alpha-Si3N4 [P31c], interstitial H, with the pure elements as reservoirs by r2SCAN with HSE06 band edges (remark: a lower state may be missing; not checked against measurements) => defect formation energy E^f for a mid-gap Fermi level 1.09 eV, stable charge state q at midgap E_F 1 e
ZrO2 [Pca21], interstitial Ni, with the pure elements as reservoirs by HSE06 (remark: a lower state may be missing; a hybrid suits this metal reservoir poorly; not checked against measurements) => defect formation energy E^f for a mid-gap Fermi level 1.89 eV, stable charge state q at midgap E_F 2 e, energy of formation for net charge +4 with the electron chemical potential at the VBM -5.10 eV, energy of formation for net charge +3 with the electron chemical potential at the VBM -4.49 eV, energy of formation for net charge +2 with the electron chemical potential at the VBM -3.64 eV, energy of formation for net charge +1 with the electron chemical potential at the VBM -0.77 eV
HfZrO4 [P-1], Sb on Hf's site, an ordered alloy, with the pure elements as reservoirs by HSE06 (remark: a hybrid suits this metal reservoir poorly; not checked against measurements) => defect formation energy E^f for a mid-gap Fermi level 7.50 eV, stable charge state q at midgap E_F 1 e, energy of formation for net charge +1 with the electron chemical potential at the VBM 4.77 eV, energy of formation for net charge -1 with the electron chemical potential at the VBM 11.17 eV
tausonite (strontium titanium trioxide), Ti-site W (W_Ti), Δμ_i = 0 for all elements, relative to the elemental phases by HSE06 (remark: a hybrid suits this metal reservoir poorly; not checked against measurements) => defect formation energy E^f for a mid-gap Fermi level 1.07 eV, stable charge state q at midgap E_F 2 e, energy of formation for net charge +2 with the electron chemical potential at the VBM -2.26 eV
corundum-type gallium sesquioxide, Ga-site In (In_Ga), Δμ_i = 0 for all elements, relative to the elemental phases by HSE06 (remark: not checked against measurements) => defect formation energy E^f for a mid-gap Fermi level 1.32 eV, stable charge state q at midgap E_F 0.00 e, energy of formation for net charge 0 with the electron chemical potential at the VBM 1.32 eV
3C-carborundum [#216], C-site Y (Y_C), Δμ_i = 0 for all elements, relative to the elemental phases by r2SCAN with HSE06 band edges (remark: not converged with the cell's size; not checked against measurements) => defect formation energy E^f for a mid-gap Fermi level 8.94 eV, stable charge state q at midgap E_F 2 e
tetragonal BaTiO3 [P4mm], Zr on Ti's site, with the pure elements as reservoirs by r2SCAN with HSE06 band edges (remark: the perfect host is probably unstable at 0 K; not checked against measurements) => defect formation energy E^f for a mid-gap Fermi level -0.79 eV, stable charge state q at midgap E_F 0.00 e
tungstia [#14], interstitial N atom (Nᵢ), Δμ_i = 0 for all elements, relative to the elemental phases by r2SCAN with HSE06 band edges (remark: a lower state may be missing; not checked against measurements) => defect formation energy E^f for a mid-gap Fermi level 1.50 eV, stable charge state q at midgap E_F 3 e
GaAl7N8 [Cm], Mo on Ga's site, an ordered alloy, with the pure elements as reservoirs by HSE06 (remark: a hybrid suits this metal reservoir poorly; not checked against measurements) => defect formation energy E^f for a mid-gap Fermi level 2.58 eV, stable charge state q at midgap E_F 1 e, energy of formation for net charge +3 with the electron chemical potential at the VBM -2.56 eV, energy of formation for net charge +2 with the electron chemical potential at the VBM -1.60 eV, energy of formation for net charge +1 with the electron chemical potential at the VBM -0.04 eV, energy of formation for net charge 0 with the electron chemical potential at the VBM 3.70 eV
diamond-cubic germanium [#227], interstitial Pt atom (Ptᵢ), Δμ_i = 0 for all elements, relative to the elemental phases by rev-vdW-DF2 with HSE06 band edges (remark: an unsure finite-size correction; a lower state may be missing; not checked against measurements) => defect formation energy E^f for a mid-gap Fermi level 1.82 eV, stable charge state q at midgap E_F 0.00 e
h-boron nitride [#194], B-site In (In_B), Δμ_i = 0 for all elements, relative to the elemental phases by r2SCAN+rVV10 with HSE06 band edges (remark: not converged with the cell's size; not checked against measurements) => defect formation energy E^f for a mid-gap Fermi level 7.18 eV, stable charge state q at midgap E_F 0.00 e
2H-WSe2 [P63/mmc], Br on Se's site, with the pure elements as reservoirs by r2SCAN+rVV10 with HSE06 band edges (remark: not checked against measurements) => defect formation energy E^f for a mid-gap Fermi level 1.40 eV, stable charge state q at midgap E_F 1 e